Simulation summary

[optB88-vdW//rev-vdW-DF2] dissociation of adsorbed HCOOH into adsorbed CHOH and O on Mo(321) with 2.4 preadsorbed Cp ligands per nm², slab cell with a surface area of 1.67 nm² (remark: not checked against measurements; the layer has a lower arrangement that the search missed): reaction energy E_rxn, non-interacting separate adsorbates = -1.11 eV
[optB88-vdW//rev-vdW-DF2] the reaction Ir(EtCp)* + O* → Ir(cyclo[C(CH2CH2)CHCHCHCH])* + OH* on Ir(100) (remark: this method puts whole depositions too far uphill; an adsorbate's ring lies on the surface, and has nearly left its metal): reaction energy E_rxn, non-interacting separate adsorbates = -0.40 eV
[r²SCAN+rVV10//rev-vdW-DF2] the reaction TiCp2(NH)* + H* → TiCp(NH)* + CpH* on N/Ti-terminated TiN(100) (remark: this method puts whole depositions too far uphill): reaction energy E_rxn, non-interacting separate adsorbates = 0.61 eV
[optB88-vdW//rev-vdW-DF2] splitting of CH3NH2* into CH3* and NH2* on the NiAl(100) surface with aluminum as the outermost layer (remark: not checked against measurements): reaction energy E_rxn, non-interacting separate adsorbates = -1.69 eV
[r²SCAN+rVV10] Si(100)-(2×1):OH,H (1 OH + 1 H per dimer, all OH on one side of the row), reaction O-H* + O-SiH3* → (O)2SiH2* + H2 (later ligand exchange; following O-H* + SiH3(NiPr2) → O-SiH3* + HNiPr2; the grafted Si is bonded to one O of the surface), A_cell = 1.18 nm² (remark: not checked against measurements; may be largely strain): reaction energy ΔE with the products at infinite separation = -0.60 eV, reaction energy to the bound products, pre-desorption = -0.64 eV, gaseous product desorption energy = 0.04 eV
[optB88-vdW//rev-vdW-DF2] surface reaction CH3CH* → CH3C* + H* over θ-CuAl2(101) (Al/Cu termination) (remark: not checked against measurements): reaction energy E_rxn, non-interacting separate adsorbates = 0.43 eV
[r²SCAN+rVV10//rev-vdW-DF2] surface step NiCl2* + Si* → NiCl* + SiCl* on the (111) face of nickel (remark: this method puts whole depositions too far uphill): reaction energy E_rxn, non-interacting separate adsorbates = 0.22 eV
[optB88-vdW//rev-vdW-DF2] cyclo[CH2CH2CH2CH2CH]_ads → cyclo[CH2CH2CH2CHCH]_ads + H_ads at the Al/Ru-terminated RuAl(110) surface (remark: not checked against measurements): reaction energy E_rxn, non-interacting separate adsorbates = -0.44 eV